DFT results

compound & space group & method & remark & formation energy [eV per atom] \\
\hline
TiTaSi & P4/nmm & r²SCAN & - & -0.55 \\
MoWSi$_2$C$_4$ & P3m1 & r2SCAN+SOC & - & 0.13 \\
SrPtZnAl2 & I4mm & r2SCAN-L & - & -0.67 \\
CuGaAl & P4/nmm & SOGGA & doubtful: it includes the strain energy of another functional's geometry & -0.12 \\